Crystal, Symmetry, System, Theory, Remark, True compressive stress at 14% compression [GPa], True compressive stress at 15.3% compression [GPa], True compressive stress at 16% compression [GPa], True compressive stress at 16.5% compression [GPa], True compressive stress at 17% compression [GPa], True compressive stress at 18% compression [GPa]
Ru, "P6₃/mmc, #194", "in compression along [2-1-10], other stresses relaxed", RPBE, past the first instability in r2SCAN, 104.7, 110.7, 109.7, 106.0, 101.6, 101.9